formula & symmetry & system & method & remark & result \\
\hline
Sc$_{2}$MoSi$_{2}$(100) & No. 127 & t$_{film}$ = 10.0 Å & r2SCAN & - & density of states within about 0.2 eV of the Fermi level 0.691 states/eV per atom \\
Nb$_{6}$MnAl & No. 200 & substitutional Co impurity at the Mn site, site fraction 1/4 & r2SCAN & - & density of states within about 0.4 eV of the Fermi level 0.730 states/eV per atom \\
SrCuO$_{4}$ & No. 2 & - & MACE-MPA-0 (machine-learned potential) & doubtful: it relaxed to a cell whose proportions differ from the given one's by over 8% & formation energy -1.31 eV per atom \\
Co$_{5}$CuGa$_{4}$(110) & No. 123 & t$_{film}$ = 4.0 Å & HSE12s & doubtful: it includes the strain energy of another functional's geometry & surface energy 0.52 J/m² \\
GdPdSb(10-10) & No. 186 & t$_{film}$ = 3.9 Å & PBEsol+U+SOC & - & density of states within about 0.2 eV of the Fermi level 0.439 states/eV per atom; largest spin moment on one atom 6.943 μB; largest orbital moment on one atom, in size 0.009 μB \\
Hf$_{3}$RuZn$_{2}$(110) & No. 123 & t$_{film}$ = 4.6 Å & HSE06 & - & density of states within about 0.2 eV of the Fermi level 1.115 states/eV per atom \\
Nb$_{4}$Mo$_{5}$ & No. 164 & neutral vacancy on the Mo sublattice (next to 1 Mo and 7 Nb), in the niobium-rich limit, using a cell of 36 atoms & r2SCAN & - & formation energy 3.00 eV \\
LaPt$_{2}$ZnSi(100) & No. 129 & t$_{film}$ = 4.2 Å & PET-MAD-S 1.6 (machine-learned potential) & - & surface energy 1.19 J/m² \\
In7GaSe8 & - & neutral Ga-on-Se antisite (site 3 of 4) in a sheet, 32-atom cell & PBEsol & doubtful & work function 5.11 eV \\
Ba$_{2}$Ca$_{3}$Ag$_{2}$(110) & No. 12 & t$_{film}$ = 8.4 Å & PBEsol & - & density of states within about 0.2 eV of the Fermi level 0.985 states/eV per atom \\
Au$_{2}$Cu$_{2}$Sn & No. 127 & neutral vacancy on the Sn sublattice, vs. pure elements, 30 atoms/cell & r2SCAN+SOC & doubtful: it includes the strain energy of another functional's geometry & formation energy 0.84 eV \\
ordered Zr$_{0.8}$Ti$_{0.2}$Zn & No. 123 & - & PBEsol & - & formation energy -0.28 eV per atom \\
Cu2CdGeSeTe3 & Cm & (010) surface, 4.3 Å film & HSE06 & - & ionization energy 5.78 eV \\
Ta$_{3}$VW$_{4}$(110) & No. 123 & t$_{film}$ = 4.5 Å & PBEsol & - & surface energy 3.13 J/m² \\
MgCd$_{3}$S$_{2}$Se$_{2}$ & No. 160 & - & PBEsol & - & formation energy -0.78 eV per atom \\
SmTl & Pm-3m & neutral Tl vacancy, 32-atom cell & PBEsol & - & mean outward shift of the defect site's first shell of neighbours -0.034 Å; largest shift of a host atom 0.034 Å \\
Sr2PdGa10 & I4/mmm & Ba substituting for Sr, 1 in 4 & LDA & doubtful: it includes the strain energy of another functional's geometry & substitution energy -0.11 eV \\
AgIn$_{3}$P$_{2}$Te$_{2}$ & No. 115 & substitutional Pb impurity at the In site (next to 2 P and 2 Te), site fraction 1/12 & r2SCAN+rVV10 & - & substitution energy 1.30 eV \\
ordered SnS$_{0.5}$Se$_{1.5}$ & No. 166 & 2D form, N = 2 layers & HSEsol & doubtful: this k-mesh is coarse for a metal & ionization energy 6.69 eV \\
MgHg2Te3 & Imm2 & - & HSE06 & - & calculated band gap 0.94 eV \\
CsRbInBiI$_{6}$ & No. 146 & - & LDA & - & formation energy -1.22 eV per atom \\
chalcopyrite zinc germanium arsenide & - & substitutional Pt impurity at the Ge site, site fraction 1/8 & r2SCAN & - & substitution energy 0.91 eV \\
Ru5Ir4 & I4/mmm & (100) surface, 16.1 Å film & SG4 & doubtful: it includes the strain energy of another functional's geometry & surface energy 3.57 J/m² \\
TlCdSbCl6 & P312 & (11-20) surface, 13.7 Å film & PBEsol & - & electron affinity 3.46 eV \\
Ta4SnC2As & P-6m2 & Hf substituting for Ta (site 1 of 2), 1 in 16 & rev-vdW-DF2 & doubtful: it includes the strain energy of another functional's geometry & substitution energy -0.93 eV \\
Ir2Pt & - & (010) film, about 12 Å thick, with Cu for the outermost Ir & r2SCAN & - & density of states within about 0.2 eV of the Fermi level 1.224 states/eV per atom \\
Zn$_{2}$NI(001) & No. 62 & t$_{film}$ = 11.8 Å & r2SCAN & - & ionization energy 6.29 eV \\
BaRhAl$_{6}$ & No. 123 & - & optPBE-vdW & - & density of states within about 0.4 eV of the Fermi level 0.396 states/eV per atom \\
Bi3SbS2Te4 & Pm & P substituting for Sb, 1 in 4 & PET-MAD-S 1.6+D3(BJ) (machine-learned potential) & - & substitution energy 0.76 eV \\
Na$_{2}$MnGeO$_{4}$ & No. 7 & neutral vacancy on the Mn sublattice, 32-atom supercell & r2SCAN & - & net spin moment of the cell 13 μB; largest spin moment on one atom 4.173 μB \\
NiAs-type titanium monoselenide(11-20) & No. 194 & t$_{film}$ = 5.0 Å & r2SCAN+SOC & - & work function 3.85 eV \\
molybdenum ditelluride & No. 187 & 2D form, N = 4 layers & OFR2 & doubtful & electron effective mass 0.58 electron masses \\